Calculated properties

Calculations on the gas-phase dissociative ionization e⁻ + SbCl3(OMe2) → SbCl2(OMe2)⁺ + Cl + 2 e⁻ with B2GP-PLYP-D3(BJ)//ωB97X-D3(BJ) (remark: not checked against measurements) yield a thermochemical threshold E_th(0 K) of 10.00 eV.
With PBE0-D3(BJ)//ωB97X-D3(BJ), we obtain for the ligand-exchange pathway from ReF₆ + BH₃ to ReHF₅ + BH₂F in the gas phase (remark: not checked against measurements; strong spin-orbit coupling is left out) a transition-state enthalpy at 298 K relative to the separated reactants, doublet path, step 2 of 2 of -39.7 kJ mol⁻¹.
Calculations on thermal ALD of NiSi on Ni/Si-terminated NiSi(010) (axes b < a < c) from Ni(CH2CHCH2)Cp, then Si2Cl6, then H2 (doses: 10 Pa for 2 s then 100 Pa for 10 s then 100 Pa for 10 s, with 5 s purges) with a mean-field microkinetic model on RPBE//rev-vdW-DF2 (worse than guessing on published processes) (remark: this model missed its lab check; growth from the precursor alone may be false; the precursor already loosens a ligand as it lands; the model has no sink for the precursor's carbon, so any that stays limits growth; saturation is unsure, as dense layers rebuild the surface; self-limited growth, off the film's composition, with solid C favoured; not yet steady) yield a net number of Ni atoms deposited per unit area per cycle at 100 °C of 0.16 atoms/nm² and a net number of Si atoms deposited per unit area per cycle at 100 °C of 0.00 atoms/nm².
With DD-RSH-CAM, we obtain for chromium at the silicon position (Cr_Si) in tetragonal ordered Ge₀.₂₅Si₀.₇₅ (space group P-4m2) (ordered alloy, 2g site coordinated by 2 Si and 2 Ge, mean distance 2.38 Å) (remark: less sure for a partly filled d or f shell; this method missed its lab check) an E_c − ε(0/−1) of 0.22 eV.
Calculations on MeOH adsorbed on fluorinated α-Al2O3(0001), with 5.1 terminal F and 5.1 bridging F per nm² (undissociated, 0.73 molecules/nm²) with r2SCAN+rVV10 (remark: a bond of the surface opens) yield a Q_Bader(adsorbate), net of 0.01 e and a VL shift upon adsorption of -1.16 eV.
Calculations on HCOOH* dissociating to COOH* + H* on Rh(111) at 2.5 Me-amd/nm² (1.57 nm² cell, Me-amd: N,N'-dimethylacetamidinate) with optB88-vdW//rev-vdW-DF2 (remark: the same calculation in rev-vdW-DF2 missed its lab check on clean surfaces' barriers; the barrier may be too high, as the path starts above the reactants' lowest state) yield a forward activation barrier from the adsorbed reactant of 0.47 eV and an E_TS − E(separately adsorbed products) of 1.07 eV.
Calculations on interstitial In in amorphous Ga₂O₃ (charge state +3, E_F at midgap, averaged over the lowest-energy site of each cell) with r²SCAN (remark: not checked against measurements; a learned potential made the glass) yield an incorporation energy with respect to bulk In of -2.38 eV and an E_sol (ref. free In atom) of -4.77 eV.
Calculations on an In atom (bonded to 5 O and 1 H; to 6 O without the defect; 2.08 Å from the defect) at an O vacancy with one H 2.5 Å away (charge -1; as H on metal; the missing O was bonded to 3 In; the metals nearest to the vacant site are In at 1.9 Å, In at 2.2 Å, In at 2.4 Å, In at 2.5 Å and Ga at 3.6 Å) in amorphous multicomponent oxide with In, Ga and Zn cations in a mole ratio of 5:1:6 with LAK on r2SCAN geometries (remark: such values missed their lab check, which had only other elements; a learned potential made the glass; it may ionize in a larger cell; metals trap two of the electrons, and in HSE06 such forms are almost never as stable as charge +1; includes a lasting rearrangement of the glass) yield a ¹¹⁵In nuclear quadrupole coupling constant (C_Q) of 241 MHz.
Calculations on Pd on Rh's site in RhAl (space group Pm-3m) (rich limits set by the pure elements or spontaneous vacancies, ignoring other compounds) with optB86b-vdW on r2SCAN geometries (remark: not checked against measurements) yield a dissolution energy of Pd from bulk Pd (Rh-rich) of 0.61 eV and a dissolution energy of Pd from bulk Pd (Al-rich) of -1.12 eV.
With CCSD(T)//ωB97X-D3(BJ), we obtain for the homogeneous gas reaction Zn(C₂H₅)₂ + O → Zn(C₂H₄)(C₂H₅) + OH (abstraction by O) a H(products) − H(reactants) at 298 K of -35.3 kJ mol⁻¹.
With TASK, we obtain for an O vacancy with added N near the interface of orthorhombic Hf0.5Zr0.5O2(100) on amorphous SiO2 (0.3 Å into the orthorhombic Hf0.5Zr0.5O2 from interface 1) (remark: one site in one model; shallow levels aren't counted; the passivant doesn't stay bonded at the defect; includes a wider rearrangement of the stack; a more oxidized form may be more stable; its depth differs with its charge) a stable charge q for E_F at the VBM of orthorhombic Hf₀.₅Zr₀.₅O₂ of 5 e.
With HSE06-D3(BJ) on r2SCAN+rVV10 geometries, we obtain for a bilayer of α-In2Se3-type In2S3 (fourfold side down) on α-In2Se3-type In2S3 (fourfold side up) midway between AcBbA BcCaB and AcBbA CaAbC stacking (with +4% biaxial strain applied, stacking notation starts at the bottom, capitals mark anions) (remark: not checked against measurements; sensitive to the layer spacing, which this method didn't relax) a stacking energy relative to AcBbA BcCaB of 38.71 meV per unit cell.
Calculations on sulfur at the oxygen position neighboring sulfur at the oxygen position (S_O–S_O) in α-quartz silica (charge +1, spin 1/2, about C2 symmetry, nucleus: S with 2 Si at 2.13 to 2.15 Å, part of the defect and with the most spin, mean of 2 alike) with PBEsol on HSE06 geometries (remark: the isotropic part lacks core polarization) yield an isotropic ³³S hyperfine constant of 51.8 MHz and an anisotropic ³³S hyperfine parameter b (A∥ = a + 2b) of 43.6 MHz.
Calculations on a platinum interstitial defect (Ptᵢ) in ferroelectric lithium tantalate (chemical potentials referenced to the elemental phases) with rev-vdW-DF2 with HSE06 band edges (remark: a lower state may be missing; an unsure finite-size correction; the guest may have taken a host atom's site; not checked against measurements) yield a ΔH_f (E_F = E_VBM + E_g/2) of 2.90 eV and a thermodynamically stable charge state at E_F = E_VBM + E_g/2 of 4 e.
Calculations on polar orthorhombic (Pca21) Hf0.5Zr0.5O2 with Mg on 6.25% of the cation sites and W on 6.25% of the cation sites (stress-free, one quasi-random Hf14Zr14Mg2W2O64 cell, uniform polarization reversal with the polar and spacer layers swapping roles) with GGA-PBEsol (remark: the same calculation in r2SCAN+rVV10 missed its lab check; another path to the same state is lower; real films switch at far lower fields) yield an intrinsic switching field from the maximum slope of the energy path, forward of 12.5 MV/cm and a theoretical intrinsic coercivity from the steepest slope of the polarization-reversal path, backward of 11.8 MV/cm.
With RPBE at r2SCAN's lattice, we obtain for silicon at the indium position neighboring a hydrogen interstitial defect (Si_In–Hᵢ) in InP (indium phosphide) (charge 0, C3v symmetry, local vibrational mode: the highest of 7, mainly a stretch of Si-H) an ω_harm (64-site cell, 1 k-point) of 1835 cm^-1.
With ωB97M(2) with measured sublimation enthalpies, we obtain for the reaction Co(Me-amd)2(g) + 8 N2O(g) → Co(s) + 4 CO2(g) + 4 HCN(g) + 7 H2(g) + 8 N2(g) (Me-amd: N,N'-dimethylacetamidinate) (remark: the same calculation in ωB97M-V missed its lab check) a change in enthalpy on reaction, ΔH, at 298 K of -18.86 eV.
Calculations on interstitial Pt in the core of the full 60° dislocation of cubic Si (silicon) (space group Fd-3m) (Burgers vector 1/2⟨110⟩, line along ⟨110⟩, glide plane (111), core structure: glide set, with a 5/7 ring and its core atoms paired along the line, one defect per 15.4 Å of line) with r²SCAN yield a distance between platinum and its closest atom in the bulk, charge 0 of 2.40 Å, a Löwdin charge of Pt in the bulk, charge state 0 of 0.32 e and a defect-induced volume change upon relaxation in the bulk, charge 0 of 14.0 Å3.
Calculations on NF₃ on Si₀.₅Ge₀.₅(100) whose Si–Ge dimers carry OH on Si and H on Ge, alternating sides along the row (undissociated, 0.82 molecules/nm²) with r2SCAN+rVV10 (remark: one random arrangement of the alloy; at best metastable, as a reacted form is lower in r2SCAN+rVV10) yield a Q_Bader(adsorbate), net of -0.03 e and a VL shift upon adsorption of 0.01 eV.
Calculations on N_O near the a-Al₂O₃/a-InGaZnO₄ interface (at a depth of 2.6 Å in amorphous Al₂O₃ from interface 2, 2-fold coordinated by Al) with HSE (remark: one site in one model; includes a wider rearrangement of the stack; not converged with the cell's size; an unsure charge correction; its depth differs with its charge; this method missed its lab check; includes rebonding) yield a 1D configuration coordinate offset ΔQ, charge states +4/+1 of 27.9 amu^½ Å.
With RPBE, we obtain for Ag transport along the (10-11)/[1-210] symmetric tilt grain boundary in hexagonal close-packed Ru (remark: the same calculation in r2SCAN missed its lab check) a substitutional Ag energy relative to the most stable Ag site there of 0.00 eV and an energy difference between the substitutional Ag–vacancy pair on Ru sites and the most stable state of Ag there of 1.38 eV.
Calculations on B3-type AlN with cation-site occupancies of 12.5% B and 12.5% La (fully relaxed, single Al₃₆B₆La₆N₄₈ SQS) with r2SCAN+rVV10 yield a mean Al charge state from Bader partitioning, positive for electron loss of 2.48 e, a mean La charge state from Bader partitioning, positive for electron loss of 1.81 e, a mean B charge state from Bader partitioning, positive for electron loss of 2.23 e and a mean N charge state from Bader partitioning, positive for electron loss of -2.37 e.
Calculations on the reaction NiCp(NO)* → Ni(Cp)* + NO* on Ni-terminated δ-Ni2Si(100) (axes b < a < c) precovered with 4.8 I per nm² (lateral cell area: 1.05 nm²) with harmonic transition-state theory on r2SCAN+rVV10//rev-vdW-DF2 (remark: the same calculation in rev-vdW-DF2 missed its lab check on clean surfaces' barriers; no saddle was found on the path; may be too fast, as any rise to the separated fragments isn't counted) yield a log10 k_fwd (s⁻¹) at 200 °C of 10.6, a log10 k_fwd (s⁻¹) at 300 °C of 11.2, a log10 k_fwd (s⁻¹) at 400 °C of 11.6 and a log10 γ (reaction probability per gas-phase collision with the surface, no blocking by the layer, 300 °C) of 0.0.
With ωB97X-D3(BJ), we obtain for the transition state of the gas-phase protolysis WH2Cp2 + PH3 → WH2(PH2)Cp + CpH (step 2 of 2 on the singlet surface) a d(H–C) for the bond formed by the reaction of 1.69 Å and a bond order (Mayer) of the H–C bond formed on going from reactants to products of 0.26.
Calculations on the As primary knock-on atom (PKA) in cubic AlAs (aluminum arsenide) (space group F-43m) (PKA coordinated by 4 Al, 144-atom supercell, 0 K, recoil direction [-0.2 -1 -0.57], 29° from the direction to a bonded neighbor, impact parameter 1.2 Å with the Al atom 2.1 Å ahead, single trajectory, PKA energy 29.7 eV) with r2SCAN molecular dynamics yield a number of aluminum vacancies remaining of 1, a number of arsenic vacancies remaining of 1, a number of surviving interstitials, off-site atoms and antisites of 4, a number of replacement atoms (excluding antisites) of 0.00 and a final displacement of the primary knock-on atom of 6.1 Å.
Calculations on Ti–N bond breaking by OH⁻(aq) in the TiF₃-NHTi(OH)₃ cluster model of an oxidized Ti nitride surface (hydrolysis in 1 M etchant with 3 extra explicit solvent waters) with ωB97M-V/C-PCM//B3LYP-D4 (remark: this method missed its lab check; no saddle was found, so a constrained structure stands in for it; includes the metal's uptake of water; the metal may hold too few waters; forms with a further bridge, which can be much lower, were left out) yield a ΔG(separated reactants → TS) at 25 °C for Ti–N rupture of -131.7 kJ mol⁻¹.
Calculations on hafnium at the silicon position (Hf_Si) in beta-silicon nitride (space group P6₃/m) (q = -2, w/o free-carrier scattering, directional avg.) with PBEsol (partly with r2SCAN force constants) + T-matrix and Boltzmann transport (remark: the same calculation in r2SCAN missed its lab check on dopants that give free carriers; the defect's scattering is probably a little low; this method makes the pure crystal's conductivity far too high) yield a lattice thermal conductivity κ_L (300 K, 1e17 defects/cm³) of 162 W/(m·K), a κ_lat(300 K) at a defect concentration of 1×10¹⁸ cm⁻³ of 151 W/(m·K), a lattice thermal conductivity κ_l (300 K, 1e19 defects/cm³) of 104 W/(m·K) and a lattice thermal conductivity at 300 K for a defect concentration of 1 × 10²⁰ cm⁻³ of 40.9 W/(m·K).
Calculations on the decomposition step of surface-bound cyclic CH(O)CHCHCHCH to cyclic CCHCH(O)CHCH plus adsorbed H on Ir(100) with harmonic transition-state theory on optB88-vdW//rev-vdW-DF2 (remark: the same calculation in rev-vdW-DF2 missed its lab check on barriers) yield a log10 k_fwd (s⁻¹) at 200 °C of 4.4, a log10 k_fwd (s⁻¹) at 300 °C of 6.0, a log10 k_fwd (s⁻¹) at 400 °C of 7.1 and a log10 of the reverse rate coefficient in s⁻¹ per surface site at 300 °C, for unit coverages of the reacting species of 8.0.
Calculations on a single O vacancy in the near-interface region of an amorphous SiO₂/(-201)-oriented β-Ga₂O₃ structure (site with 3 Ga nearest neighbours, 1.7 Å into β-Ga₂O₃ from interface 2) with TASK (remark: one site in one model; a metastable level in HSE06; includes a wider rearrangement of the stack; the same calculation in HSE06 missed its lab check) yield a (+1/0) charge transition level above the VBM of β-Ga₂O₃ of 2.56 eV.
With r2SCAN+rVV10, we obtain for P42/nmc tetragonal HfO₂, Sc on 6.25% of cation sites, compensating O vacancies on 1.56% of O sites (in-plane lattice fixed to the polar phase's (111) plane at -1% biaxial strain, most stable orientation of this phase, one Hf₃₀Sc₂O₆₃ special quasirandom structure) (remark: the tetragonal cell is distorted, and is tetragonal only on average) a mean bond length around Sc of 2.139 Å.
With G₀W₀@r2SCAN + r2SCAN relaxation energies, we obtain for lead at the niobium position (Pb_Nb) in ζ-niobium(V) oxide (remark: spin-orbit coupling matters here, and is left out; the host's gap is unsure; not converged with the cell's size; not checked against measurements) an ε(−1/−3) − E_v of 3.09 eV.
With a mean-field microkinetic model on RPBE//rev-vdW-DF2 (worse than guessing on published processes), we obtain for deposition of molybdenum on Mo(111) by thermal ALD cycles of MoO₂(CH3COCHCOCH3)2/B₂H₆ (doses: 10 Pa for 2 s then 100 Pa for 10 s, with 5 s purges, acac: acetylacetonate) (remark: this model missed its lab check; the precursor already loosens a ligand as it lands; the model has no sink for the precursor's carbon, so any that stays limits growth; saturation is unsure, as dense layers rebuild the surface; no growth of Mo, with solid B6O favoured; that may be false, as this functional puts deposition too far uphill) a net number of Mo atoms deposited per unit area per cycle at 100 °C of 0.00 atoms/nm².